Computed values

Within LAK with a full core hole on r²SCAN geometries, a hydroxyl's O at interstitial H (charge +1) in a-InGaZnO (In:Ga:Zn = 2:1:3) (remark: such values missed their lab check; a learned potential made the glass; some sites include a lasting rearrangement of the glass) is found to have a scatter (1σ) of the centroid of the O K-edge absorption (over 29 sites) of 0.26 eV, a centroid of the O K-edge absorption (over 528 to 548 eV, with 1 eV broadening, calibrated to ZnO's measured peak, mean over the 8 sites where it's bonded to 2 In and 1 Zn) of 539.18 eV, a centroid of the O K-edge absorption (over 528 to 548 eV, with 1 eV broadening, calibrated to ZnO's measured peak, mean over the 3 sites where it's bonded to 3 In) of 539.23 eV, a centroid of the O K-edge absorption (over 528 to 548 eV, with 1 eV broadening, calibrated to ZnO's measured peak, mean over the 5 sites where it's bonded to 1 In, 1 Ga and 1 Zn) of 539.42 eV, a centroid of the O K-edge absorption (over 528 to 548 eV, with 1 eV broadening, calibrated to ZnO's measured peak, mean over the 5 sites where it's bonded to 1 In and 2 Zn) of 539.52 eV and a centroid of the O K-edge absorption (over 528 to 548 eV, with 1 eV broadening, calibrated to ZnO's measured peak, mean over the 5 sites where it's bonded to 3 Zn) of 539.53 eV.